Calculated properties

DFT (PBEsol) gives Ca2PdH4 in I4/mmm, no. 139 a C13 of 28.68 GPa, a C33 of 102.1 GPa, a C44 of 26.03 GPa, a VRH Poisson's ratio of 0.245, a longitudinal wave speed cL in a polycrystal of 5.002 km/s and an aggregate shear-wave velocity VS of 2.908 km/s.
r2SCAN+D3(BJ) gives AsSeCl in C2/m a frequency of the lowest Γ-point optical mode (negative values denote imaginary frequencies) of 51.51 1/cm.
DFT (PBEsol) predicts that YSc2In3Te6 in C2/m, no. 12 has a ΔHf of -0.87 eV atom⁻¹.
evGW0@r2SCAN predicts that ScAuGe in F-43m (+1.6% uniaxial strain along [111], other dimensions held) has a computed energy band gap of 0.34 eV.